Calculated properties

Cu2AuSiSe4 in I-42m; r²SCAN; ε′(633 nm): 6.5; Im(ε) at 633 nm: 0.80
Wadsley–Roth Nb9VO25; r²SCAN with spin–orbit coupling; spin-orbit-induced spin splitting in the valence band: 2 meV; CB spin splitting: 0.00 meV
C30H28CuN8O6S2 in P-1, no. 2; r²SCAN+rVV10 shifted to the HSE06 gap; refractive index at 589 nm in a direction 24° from the b axis: 1.65; refractive index at 589 nm for light polarized nearly perpendicular to the ab plane: 1.89; n(589 nm) at 40° from the a axis: 2.06
BaSr2In4 in Immm, no. 71; r²SCAN; colour parameter L*: 79; colour parameter a*: 2; CIELAB b* (+ yellow, − blue): 5; chroma in the CIE L*a*b* colour space: 6
PrPdZn in P-62m, no. 189; r²SCAN; λ at the reflectance dip: 420 nm; reflectivity at the dip: 43 %
Co4NiRhIr2 in P4/mmm, no. 123; r²SCAN; absorption cross section per unit volume of a small sphere in water from 400 to 700 nm: 11 μm²/μm³; absorption cross section per unit volume of a small sphere in water from 700 to 1350 nm: 3.3 μm²/μm³
WFe2Ni2 in C2/m, no. 12; r²SCAN; R(450 nm): 58 %; R(550 nm): 57 %; R(633 nm): 59 %; R(650 nm): 59 %
GeSb4Te4 in P-3m1, no. 164; r²SCAN+rVV10; colour parameter L*: 89; colour parameter a*: 0.00; CIELAB b* (+ yellow, − blue): -3; chroma in the CIE L*a*b* colour space: 3